Calculated properties

At the PBE+U level, LiMgCr3O7 (space group P21/m, monoclinic) shows a largest atomic spin magnetic moment of 2.870 μ_B.
According to PBE, WAl2 (space group Fm-3m, cubic) (remark: without LO-TO splitting) has an ω_max(Γ) of 276 cm-1.
According to PBE, YAlN2 (space group P4/mmm, tetragonal) (on the lattice of YScN2) has a single-crystal elastic constant C44 of 130.3 GPa.
According to PBE, HfSi3C2Ge2 (space group P3m1, trigonal) (at 12 GPa) (remark: doubtful) has a length of lattice vector c of 13.48 angstrom.